First-principles data

compound; method; remark; energy difference between substitutional Re and the most stable state of Re there [eV]; ΔE(Re_Rh–V_Rh) vs. the lowest-energy Re configuration there [eV]
grain-boundary diffusion of Re along the Σ11 (113)[1-10] symmetric tilt boundary of fcc Rh; RPBE; the same calculation in r2SCAN missed its lab check; 0.00; 1.40